First-principles data

## Mo2 Ta1(100) slab [Fmmm], 6.3 Å thin film
EAM (force field) results
surface energy: 2.47 J/m2

## Mo1 O4 W1(010) slab [Cmmm], 14.0 Å thin film
PBEsol+U results
remark: doubtful: it includes the strain energy of another functional's geometry
surface energy: 1.48 J/m2

## Ga1 In1 Sb2(11-20) slab [P3m1], 9.1 Å thin film
LAK results
remark: doubtful: it includes the strain energy of another functional's geometry
surface energy: 0.39 J/m2

## Cu3Au-type HfIr3(111) slab, 6.8 Å thin film
DFT-PBEsol results
surface energy: 2.82 J/m2

## alpha-NaFeO2-type KBiS2(11-20) slab, 4.2 Å thin film
PET-OMAD-S (machine-learned potential) results
surface energy: 0.27 J/m2

## bcc Au(110) slab, 11.5 Å thin film
PET-OMat-S (machine-learned potential) results
surface energy: 0.77 J/m2
expt.: Au (fcc, Fm-3m): mean surface energy 1.4 J/m²

## Ga2 In1 P3(110) slab [Cmc21], 3.9 Å thin film
DFT-r2SCAN results
surface energy: 0.59 J/m2

## wolframite InTaO4 [P2/c], (001) surface, 5.2 Å film
optB88-vdW results
remark: doubtful: it includes the strain energy of another functional's geometry
surface energy: 1.51 J/m2

## matlockite-type SrFBr(100) slab [P4/nmm], 10.5 Å thin film
DFT-PBE results
remark: doubtful: it includes the strain energy of another functional's geometry
surface energy: 0.44 J/m2

## osbornite (TiN), (001)-oriented surface, 10.4 Å thin film
LDA (VWN) results
remark: doubtful: it includes the strain energy of another functional's geometry
surface energy: 1.70 J/m2

## rock-salt ScP [Fm-3m], (001) surface, 8.0 Å film
MACE-MPA-0 (machine-learned potential) results
surface energy: 0.88 J/m2

## As1 Ga1 In1 N1(11-20) slab [P3m1], 3.7 Å thin film
DFT-PBE results
surface energy: -0.13 J/m2

## CuPt-ordered In2PAs(11-20) slab, 10.6 Å thin film
PBE+D4 results
remark: doubtful: it includes the strain energy of another functional's geometry
surface energy: 0.71 J/m2

## Nb1 O2(100) slab [C2/m], 6.2 Å thin film
CHGNet 0.3.0 (machine-learned potential) results
surface energy: 0.93 J/m2

## Ag(10-11) slab [R-3m], 4.9 Å thin film
DFT (LDA) results
remark: doubtful: it includes the strain energy of another functional's geometry
surface energy: 1.17 J/m2
expt.: Ag (Fm-3m): mean surface energy 1.086 J/m²

## YCu2Ge2 [I4/mmm], (100) surface, 8.0 Å film
DFT (LDA) results
remark: doubtful: it includes the strain energy of another functional's geometry
surface energy: 1.71 J/m2

## B1 HfC(001) slab, 4.6 Å thin film
DFT-PBE results
remark: doubtful: it includes the strain energy of another functional's geometry
surface energy: 1.85 J/m2
expt.: HfC (phase not stated): mean surface energy 1.825 J/m² (1773 K, multiphase equilibrium)

## HfTiN2 [P-6m2], (11-20) surface, 6.1 Å film
SevenNet-0 (machine-learned potential) results
surface energy: 2.23 J/m2

## Ni1 Ru1 Si2(001) slab [P21], 4.6 Å thin film
DFT-PBE results
remark: doubtful: it includes the strain energy of another functional's geometry
surface energy: 1.76 J/m2

## Na3PN2O6 [Imm2], (010) surface, 10.5 Å film
SevenNet-l3i5 (machine-learned potential) results
surface energy: 0.23 J/m2

## Co1 Mo1 Si1(110) slab [F-43m], 7.8 Å thin film
DFT-PBEsol results
surface energy: 2.12 J/m2

## Mo1 N1 W1(100) slab [I-4m2], 8.5 Å thin film
SevenNet-l3i5 (machine-learned potential) results
surface energy: 1.84 J/m2

## Ca1 Cd1 Pb1(10-10) slab [P-62m], 20.0 Å thin film
DFT-PBEsol results
surface energy: 0.80 J/m2

## Sc2TaNbO8 [Immm], (001) surface, 10.3 Å film
MACE-MPA-0+D3(BJ) (machine-learned potential) results
surface energy: 0.84 J/m2